Computed values

ilmenite ZnSnO3, P on the Zn site (P_Zn), 12.5% P-doped | DFT (LDA) | calculated highest occupied to lowest unoccupied eigenvalue gap: 0.000 eV
Ag2PbMnCl6 [R-3] | r2SCAN+rVV10 | max. atomic spin moment ms: 4.555 Bohr magnetons
MgTiCu4 [P4/mmm], neutral antisite Ti on the Mg sublattice (Ti_Mg), 24-atom simulation cell | BLYP (remark: doubtful) | cell spin magnetic moment: 1.845 Bohr magnetons
ScRh2Si [I4/mmm], (100) surface, 4.1 Å film | DFT (r2SCAN) | calculated bandgap: 0.00 eV
ordered CuSnP1.5Sb0.5 [C2] | DFT (r2SCAN) | mean bond length at the P site for 2-fold coordination: 2.265 Å
Ni2B [I4/mcm] | DFT-PBEsol | electronic DOS in a window of about ±0.4 eV centered on the Fermi energy: 0.651 states/eV per atom
Pt2Sn3 [P6_3/mmc], Cd on the Sn site (Cd_Sn) (10-fold site), 16.7% Cd-doped | DFT (r2SCAN) | electronic DOS in a window of about ±0.4 eV centered on the Fermi energy: 0.295 states/eV per atom
NaFeAlH6 [P312], neutral O interstitial, 72-atom cell, from the pure elements | WC (remark: doubtful: it includes the strain energy of another functional's geometry) | E_form: -2.08 eV
HfTiGe2O8 [Pm] | HISS+SOC | calculated widest gap in the density of states around EF: 4.553 eV | calculated highest occupied to lowest unoccupied eigenvalue gap: 4.553 eV
ZrWMo2S8 [P3m1], La on the Zr site (La_Zr), 1 in every 4 substituted | hybrid DFT (HSE06) | electronic DOS in a window of about ±0.4 eV centered on the Fermi energy: 0.085 states/eV per atom
OsClBr3 [Cc], neutral Os vacancy (V_Os), 30-atom simulation cell | r2SCAN+rVV10 | cell spin magnetic moment: 12 Bohr magnetons | max. atomic spin moment ms: 1.604 Bohr magnetons
BeZn3Se4(11-20) slab [R3m], 3.9 Å thick film | DFT (r2SCAN) | electron affinity χ: 2.95 eV
LiNbO3-type LiTaO3, B on the Li site (B_Li), 1 in every 8 substituted | DFT (r2SCAN) | ΔE_sub: 4.55 eV
6H-ZnS [P6_3mc], As on the Zn site (As_Zn) (site 2 of 3), 1 in every 24 substituted | r2SCAN+D3(BJ)-ATM | ΔE_sub: 4.28 eV
CuBiO2(010) slab [C2/m], 5.4 Å thick film | HISS | calculated bandgap: 2.60 eV
CrB-type ScSi, Hf on the Sc site (Hf_Sc), 1 in every 14 substituted | TPSS | electronic DOS in a window of about ±0.4 eV centered on the Fermi energy: 0.515 states/eV per atom
Co3CuAl4 [P2/m], Pt substituting for Cu, 1 in 4 | DFT-PBEsol | ΔE_sub: -1.27 eV
β′-MoO3 [P2_1/c], Mn on the Mo site (Mn_Mo) (4-fold site), 1 in every 8 substituted | hybrid DFT (HSE06) | calculated highest occupied to lowest unoccupied eigenvalue gap: 1.864 eV | cell spin magnetic moment: 1 Bohr magnetons | max. atomic spin moment ms: 1.477 Bohr magnetons
Ba6Ni5O15 [R32], Pd substituting for Ni (site 2 of 3), 1 in 5 | PBEsol+DMFT | largest screened d-shell local moment in the paramagnetic phase: 1.915 Bohr magnetons | largest equal-time local magnetic moment of any d shell: 1.943 Bohr magnetons
WAs(110) slab [I4_1md], 4.7 Å thick film | MACE-MPA-0 (machine-learned potential) | surface energy: 0.84 J/m^2
B11 TiAu(100) slab [P4/nmm], 9.9 Å thick film | DFT (r2SCAN) | average nearest-neighbor distance ⟨dNN⟩: 2.668 Å | height difference between the highest and lowest nuclei in the film: 8.317 Å | shortest interatomic contact: 2.643 Å
MnBi2Te4 [P-1], neutral Bi vacancy (V_Bi) (7-fold site), 28-atom simulation cell | DFT-PBEsol (remark: not the ground state) | calculated highest occupied to lowest unoccupied eigenvalue gap: 0.000 eV
TaV2Ge6 [C222], Mo on the vanadium site (Mo_V), 1 in every 8 substituted | DFT (r2SCAN) | ΔE_sub: 0.21 eV
Fe2Bi5O12 [P-1], Se on the O site (Se_O) (site 3 of 4), 1 in every 24 substituted | DFT (r2SCAN) (remark: not the ground state; doubtful: the cells may differ in a second way, such as a distortion that only some of them made, so their differences needn't come from the stated change) | ΔE_sub: 2.25 eV
AsS2 [C2], sheet, 3 layers | r2SCAN+D3(BJ) | calculated bandgap: 2.08 eV
SrIrZnO5 [C2/c], neutral O vacancy (V_O) (site 1 of 3), 32 atoms per supercell, pure elements as reference | DFT (r2SCAN) (remark: doubtful) | E_form: 2.69 eV
Mg2RuIn [P63/mmc] | hybrid DFT (HSE06) | electronic DOS in a window of about ±0.2 eV centered on the Fermi energy: 0.427 states/eV per atom
Y3Pd(100) slab [Pnma], 7.0 Å thick film | DFT-PBEsol | surface energy: 1.31 J/m^2
ordered In0.2Al0.8P0.2As0.8 [Cm] | PET-OMAD-S+D3(BJ) (machine-learned potential) | K0: 72 GPa
K2SrZn2S4(010) slab [C2/m], 4.0 Å thick film | hybrid DFT (HSE06) | calculated bandgap: 3.43 eV
Ag2CdGeSeTe3 [Cm], (010) surface, 13.3 Å film | hybrid DFT (HSE06) | calculated bandgap: 1.14 eV
Ba2Sr8Mg [P4/mmm] | DFT-PBEsol | electronic DOS in a window of about ±0.4 eV centered on the Fermi energy: 1.555 states/eV per atom